Crystal	Space group	System	Method	Remark	Result
Nb3Cr3C	Fd-3m	Ta substituting for Nb, 1 in 12	DFT (r2SCAN)	doubtful: the average over energy may be far from the value at the Fermi level itself, and can even change the other way	density of states within about 0.4 eV of the Fermi level 0.674 states/eV per atom
Ag1 Al4 Cu3 Pt2 Rh2 Ti4	I-42m	-	DFT (PBEsol)	-	calculated band gap 0.00 eV
Zr5Ag	P4/mmm	(101) surface, 12.2 Å film	DFT (PBEsol)	-	work function 3.50 eV
Cd1 Cl6 Na2 Sn1	R3	-	DFT (r2SCAN)	-	lattice constant a 6.956 Å; lattice constant c 18.80 Å
Al1 Nb2 Ta1	P4/mmm	point defect Zr_Ta, substituted fraction x = 1/8	PET-OMat-S (machine-learned potential)	-	substitution energy 0.33 eV
Ba2BiSb3	C2/m	-	MACE-MPA-0 (machine-learned potential)	doubtful	shear modulus (Hill average) 5.80 GPa; Young's modulus (Hill average) 16.55 GPa; energy of mixing from BaBi2 and BaSb2 in the Fd-3m structure -1.525 meV/atom; Poisson's ratio (Hill average) 0.426; longitudinal speed of sound in a polycrystal 2.573 km/s; transverse speed of sound in a polycrystal 0.925 km/s
Au1 Ru1 Ti2	P4/mmm	(110)-oriented surface, thickness t = 8.6 Å	BEEF-vdW	-	density of states within about 0.2 eV of the Fermi level 1.014 states/eV per atom
Fe1 Pd1 Pt3	P-1	-	PBEsol+DMFT	-	largest lasting moment of a d shell in the paramagnet 2.873 μB; largest instantaneous moment of a d shell 3.018 μB
Ta2Mo	I4/mmm	(110) surface, 6.8 Å film	DFT-LDA	doubtful: it includes the strain energy of another functional's geometry	surface energy 3.20 J/m²
Co1 Ni6 Pd1	Cmmm	point defect Cu_Ni (site 3 of 3), substituted fraction x = 1/24	SevenNet-0 (machine-learned potential)	-	substitution energy -0.09 eV
Mn1 Ru3 V2	P4/mmm	-	DFT (r2SCAN)	not the ground state	transverse speed of sound in a polycrystal 3.413 km/s; elastic Debye temperature 475.0 K
RbSbTe2	R-3m	neutral Te vacancy, 28-atom cell, from the pure elements	optB88-vdW	doubtful: it includes the strain energy of another functional's geometry	defect formation energy 2.13 eV